trigonal C2NbSi (P3m1), P3m1 chemical order, 25% hetero-pairs
functional: PBEsol
electronic density of states near the Fermi level (within about 0.4 eV): 0.346 states/eV per atom
relative energy E_rel (reference: P63mc ordering): -84.80 meV/atom

orthorhombic C2Ge3Si3 (Pmm2)
functional: GFN1-xTB (tight binding)
electronic density of states near the Fermi level (within about 0.4 eV): 0.177 states/eV per atom

monoclinic Sn2Te8TiZr (P2/m)
functional: LDA (VWN)
electronic density of states near the Fermi level (within about 0.4 eV): 0.579 states/eV per atom

TaNbAl6 (C2/m), +2.4% uniaxial strain along [001], other dimensions held
functional: PBEsol
electronic density of states near the Fermi level (within about 0.4 eV): 0.179 states/eV per atom
elastic strain energy: 7.356 meV/atom
stress along the uniaxial loading direction (positive for tension): 6.236 GPa

VSe2 (Pa-3)
functional: PBE+D3(BJ)
electronic density of states near the Fermi level (within about 0.4 eV): 0.647 states/eV per atom
spin polarization near the Fermi level: 15.19 %
largest local magnetic moment (spin contribution): 2.387 μ_B
total energy relative to the octahedrally coordinated 1T polytype: 183.4 meV/atom

orthorhombic Mo2NbS8W (Pmm2), uniaxial ε_[100] = -3%, ε_⊥ = 0
functional: GFN1-xTB (tight binding)
electronic density of states near the Fermi level (within about 0.4 eV): 0.282 states/eV per atom
elastic strain energy: 7.423 meV/atom
stress along the uniaxial loading direction (positive for tension): -5.047 GPa

Hf2Zr3VN6 (C2), +3% uniaxial strain along [010]
functional: PBEsol
electronic density of states near the Fermi level (within about 0.4 eV): 0.379 states/eV per atom
elastic strain energy: 9.917 meV/atom
stress along the uniaxial loading direction (positive for tension): 9.517 GPa

trigonal MoNbS3Se (P3m1), under 1.5 GPa
functional: optB88-vdW
electronic density of states near the Fermi level (within about 0.4 eV): 0.367 states/eV per atom

monoclinic Bi5Ga6Sb (Cm), uniaxial ε_[010] = -4.5%, ε_⊥ = 0
functional: rev-vdW-DF2
electronic density of states near the Fermi level (within about 0.4 eV): 0.098 states/eV per atom

tetragonal Co2Cu7Fe3 (P-4m2), under 16 GPa
functional: PBE
electronic density of states near the Fermi level (within about 0.4 eV): 0.854 states/eV per atom
spin polarization near the Fermi level: -60.22 %
largest local magnetic moment (spin contribution): 2.536 μ_B

ScBN2 (P-3m1)
functional: PBEsol
electronic density of states near the Fermi level (within about 0.4 eV): 0.279 states/eV per atom

monoclinic Al2RhRu (P2/m), atomic ordering with P4/mmm symmetry
functional: PBEsol
remark: doubtful
electronic density of states near the Fermi level (within about 0.4 eV): 0.404 states/eV per atom

tetragonal yttrium tetraboride (P4/mbm)
functional: PBEsol
electronic density of states near the Fermi level (within about 0.4 eV): 0.111 states/eV per atom

monoclinic C5Ge6 (C2/m)
functional: PBEsol
electronic density of states near the Fermi level (within about 0.4 eV): 0.255 states/eV per atom

orthorhombic Pt2Si2VZr (Pmn21), spin polarisation off
functional: LAK
electronic density of states near the Fermi level (within about 0.4 eV): 0.541 states/eV per atom

TaZn2 (P63/mmc), +1% biaxial strain in the (0001) plane
functional: PBE
remark: doubtful
electronic density of states near the Fermi level (within about 0.4 eV): 0.505 states/eV per atom